{"compound": "amorphous GaZnO_x (Ga/Zn = 2/1)", "system": "Zn atom (bonded to 5 O; 2.66 Å from the defect) at interstitial H (charge -1; as a hydroxyl; nearest metals Ga at 2.4 Å, Zn at 2.7 Å, Ga at 2.7 Å, Ga at 3.0 Å and Zn at 3.1 Å)", "method": "r2SCAN meta-GGA", "remark": "such values missed their lab check; a learned potential made the glass; metals trap two of the electrons", "zinc-67 quadrupolar coupling C_Q [MHz]": -23.3, "EFG asymmetry parameter η": 0.75}
{"compound": "amorphous GaZnO_x (Ga/Zn = 1/1)", "system": "Zn atom (bonded to 4 O at 1.88 to 2.06 Å), pristine structure from quench run 8", "method": "r2SCAN with semicore states", "remark": "such values missed their lab check; a learned potential made the glass; the sign means little, as η is near 1", "zinc-67 quadrupolar coupling C_Q [MHz]": 28.7}
{"compound": "a-InGaZnO (In:Ga:Zn = 2:1:3)", "system": "Zn atom (bonded to 4 O at 1.99 to 2.05 Å), pristine structure from quench run 5", "method": "LAK on r2SCAN geometries", "remark": "such values missed their lab check; a learned potential made the glass", "zinc-67 quadrupolar coupling C_Q [MHz]": 17.5}
{"compound": "amorphous In-Ga-Zn oxide (In:Ga:Zn = 1:3:6)", "system": "Zn atom (bonded to 4 O; 3.40 Å from the defect) at interstitial H (charge +1; as a hydroxyl; nearest metals Zn at 2.3 Å, Ga at 2.5 Å, Ga at 2.6 Å, Zn at 2.7 Å and Ga at 3.1 Å)", "method": "LAK on r2SCAN geometries", "remark": "such values missed their lab check; a learned potential made the glass", "zinc-67 quadrupolar coupling C_Q [MHz]": 19.2}